Simulation summary

According to DFT-r2SCAN, Bi1 Ca1 Na1 Nb1 O6 [No. 216] has a mean atomic volume of 14 A^3/atom.
At the GFN1-xTB (tight binding) level, Ge1 N4 Si2 [No. 11] (+1.6% uniaxial strain along [001]) shows a computed VBM–CBM gap of 3.5 eV.
At the PET-MAD-S 1.6 (machine-learned potential) level, As4 In5 P1 [No. 119] shows a c44 of 34.12 GPa, a ν (Hill average) of 0.310, a hardness (Vickers, empirical estimate) of 3.748 GPa, a longitudinal wave velocity of the polycrystalline aggregate of 4.090 km s⁻¹, a S-wave velocity of the polycrystalline material of 2.145 km s⁻¹ and a Debye temperature derived from elastic moduli of 235.7 K.
According to PET-MAD-S 1.6 (machine-learned potential), As6 Ga5 In1 [No. 8] has a formation enthalpy of -0.4 eV/atom.
At the PET-MAD-S 1.6 (machine-learned potential) level, N2 Sc1 Y1 [No. 156] shows a mean atomic volume of 13 A^3/atom.
According to DFT-PBE, Au1 In1 P2 [No. 115] (remark: without LO-TO splitting) has a maximum zone-center phonon frequency (no LO-TO splitting) of 332 cm^-1.
At the r2SCAN+rVV10 level, Pt1 S4 Sn1 [No. 164] shows an electron band mass of 0.45 m_0.
At the optB88-vdW level, S3 Se1 Sn2 [No. 156] shows a mean atomic volume of 25 A^3/atom.
At the vdW-DF level, Cl1 P1 Pd2 Sb2 [No. 4] shows a mean atomic volume of 23 A^3/atom.
At the PET-OMAD-S (machine-learned potential) level, Hg1 In1 [No. 166] shows a lowest zone-centre optic mode frequency (negative when imaginary) of 77.29 cm^-1.
At the DFT-PBE level, Hf1 O8 Ti1 Zr2 [No. 121] (+3% uniaxial strain along [100]) shows a directionally averaged hole effective mass (harmonic mean) of 1.698 m_0.
At the HSEsol level, an atomically thin sheet of Pb1 Sb2 Te4 shows a computed minimum vertical band gap of 1.252 eV.
According to RPBE, an atomically thin sheet of Mo1 Se4 Sn1 (+2.4% uniaxial strain in its plane, at right angles to a shortest lattice vector) has a density of states within about 0.2 eV of the Fermi energy of 0.327 states/eV per atom.
According to PET-OMat-S (machine-learned potential), B20 MnSi [No. 198] (+1.6% uniaxial strain along [111], other dimensions held) has an E_strain of 2.895 meV atom⁻¹ and a uniaxial stress (tension positive) of 4.951 GPa.
According to PET-OMAD-S (machine-learned potential), Ge1 Si1 W1 [No. 63] (+1% biaxial strain in the (010) plane) has an E_strain of 3.847 meV atom⁻¹ and a mean biaxial stress (tension positive) of 4.260 GPa.
According to PBE+rVV10L, Co3 In2 Pd3 Sn2 [No. 25] has a net magnetic moment μ of 0.2 μB per atom.